According to r2SCAN, a neutral P antisite on the In site (site 2 of 8) in In8P3As5 (space group #160) (simulation box of 48 atoms) (remark: doubtful) has a total magnetization of the cell of 0.222 μ_B and a largest on-site spin moment of 0.029 μ_B.

At the HSE06 level, a (001) slab of Ti3Nb2 (space group #139) (d_slab = 21.8 Å) (remark: doubtful: it includes the strain energy of another functional's geometry) shows an E_surf of 1.75 J/m2.

According to r2SCAN, a (110) slab of CsCl-type RhZn (d_slab = 18.9 Å) has an E_surf of 1.90 J/m2.

According to r2SCAN, a neutral missing Rh atom in CrFe4Rh (space group #216) (simulation box of 24 atoms) has an average outward relaxation of the first-neighbor shell around the defect of 0.022 Å and a maximum host-atom displacement of 0.049 Å.